Computed values

compound & symmetry & theory & energy of formation [eV per atom] & experiment \\
\hline
AlKS$_2$ & I4/mcm & r2SCAN+rVV10 & -1.49 & - \\
RbAuO & Cmcm & GGA-PBE & -0.78 & - \\
LiKSe & P4/nmm & HSE & -1.33 & - \\
CuS2 & Pa-3 & r2SCAN+rVV10 & -0.21 & - \\
ScMnLi$_2$O$_4$ & P-1 & r²SCAN & -2.60 & - \\
CaC2 & Pnma & r²SCAN & -0.13 & CaC2 (C11, I4/mmm): formation enthalpy = -59.8 kJ/mol, or -0.207 eV/atom (298 K) \\
MgLi$_2$Ge & P4/mmm & r²SCAN & -0.35 & - \\
bismuth (Bi) & P-3m1 & r²SCAN & 0.04 & - \\
ordered Mg$_{0.25}$Zn$_{0.75}$Te & P-43m & r2SCAN+rVV10 & -0.64 & - \\
Dion–Jacobson phase Nb$_3$Sr$_2$CsO$_{10}$ & - & r²SCAN & -3.07 & - \\
KEuPt2P2 & P-3m1 & r²SCAN & -0.98 & - \\
B$_3$O$_3$N & P6$_3$/m & GGA-PBE & -1.82 & - \\
Au$_2$Cs$_2$Sb & P-3m1 & r²SCAN & -0.51 & - \\
Nb$_2$TiEuN$_4$ & P-3m1 & r²SCAN & -1.47 & - \\
zirconium oxide phosphate (Zr$_2$O(PO$_4$)$_2$) & C2/m & r²SCAN & -3.09 & - \\
WPb$_2$BaO$_6$ & R3 & r2SCANh & -2.11 & - \\